Task: estimate the r²SCAN+D4 result for Zn2Cd2SeTe3 (space group R3m) (-3.6% biaxial strain in the (0001) plane).
Answer: E(ε) − E(0) 22.89 meV/atom and mean in-plane stress σ_∥ (positive = tensile) -3.549 GPa

Q: What does PET-OMAD-S (machine-learned potential) give for quartz-type GaPO4 (-1% [11-20] uniaxial strain)?
A: The E(ε) − E(0) is 0.229 meV/atom and the uniaxial stress (+ tensile, − compressive) is -0.538 GPa.

Q: What does LDA give for CuPt-ordered InAlP2 (space group R3m) (+1.5% uniaxial strain along [11-20]) (remark: doubtful: it includes the strain energy of another functional's geometry)?
A: The E(ε) − E(0) is 5.487 meV/atom.

Q: What does PBEsol give for YLu2ScO6 (space group R3) (biaxially strained by +0.5% in the (11-20) plane)?
A: The E(ε) − E(0) is 0.403 meV/atom and the mean in-plane stress σ_∥ (positive = tensile) is 1.178 GPa.